r2SCAN on HSE06 geometries predicts that Zr on Ga's site in zinc-blende GaAs (space group F-43m) (charge 0, spin 1/2, about D2 symmetry, nucleus: As with 3 Ga at 2.44 to 2.45 Å and 1 Zr at 2.61 Å, 2.61 Å from the atom with the most spin, mean of 4 alike) (remark: another electronic state than HSE06's; the isotropic part lacks core polarization; in a test radical the isotropic part was over 25% off the all-electron value) has an isotropic part of the ⁷⁵As hyperfine interaction of -36.3 MHz and a b(⁷⁵As) (anisotropic hf term, A∥ = a + 2b) of -2.46 MHz.